Simulation summary

Q: What does BLYP give for a two-dimensional (2D) nanosheet of PbSe?
A: The ionization energy is 4.44 eV.

Task: estimate the r²SCAN result for a sheet of SnSO4 (+1% biaxial strain in its plane).
Answer: ionization energy 8.23 eV

Task: estimate the HSE06@PBE result for a sheet of ZrSSe (on the lattice of SnSSe) (remark: doubtful).
Answer: ionization energy 6.46 eV

Q: What does HSE06@PBE give for a sheet of MoTe2?
A: The ionization energy is 4.97 eV.

Task: estimate the PBEsol result for a two-dimensional (2D) nanosheet of HSnPSe3.
Answer: ionization energy 5.30 eV

Task: estimate the HSE06@PBE result for a two-dimensional (2D) nanosheet of ordered Sn0.5Ge0.5S2.
Answer: ionization energy 7.03 eV

Q: What does PBE+D3 give for a two-dimensional (2D) nanosheet of BiTeCl (+1.6% uniaxial strain along the shortest lattice vector) (remark: doubtful)?
A: The ionization energy is 6.01 eV.

Task: estimate the HSE06 result for a sheet of BiSb3Te6 (+0.5% biaxial strain in its plane).
Answer: ionization energy 5.31 eV

Q: What does HSE06@PBE give for a sheet of GeInSbSe4?
A: The ionization energy is 5.59 eV.

Q: What does PBEsol give for a two-dimensional (2D) nanosheet of SnO (ε_biax = +1% in plane)?
A: The ionization energy is 5.48 eV.

Q: What does PBEsol give for a sheet of In3GaS4 (+1% biaxial strain in its plane) (remark: doubtful)?
A: The ionization energy is 6.38 eV.

Q: What does r²SCAN give for a two-dimensional (2D) nanosheet of SnBiSbTe4 (remark: doubtful)?
A: The ionization energy is 5.18 eV.

Task: estimate the r2SCAN+rVV10 result for a two-dimensional (2D) nanosheet of LaOBiS2 (ε_biax = +2% in plane).
Answer: ionization energy 5.58 eV

Q: What does r²SCAN give for a sheet of Ge2PtS3Se3 (+2% biaxial strain in its plane) (remark: doubtful)?
A: The ionization energy is 6.01 eV.

Task: estimate the PBE0@PBE result for a two-dimensional (2D) nanosheet of WSe2.
Answer: ionization energy 5.67 eV

Q: What does PBE give for a two-dimensional (2D) nanosheet of InSbSe2Te (remark: doubtful)?
A: The ionization energy is 5.62 eV.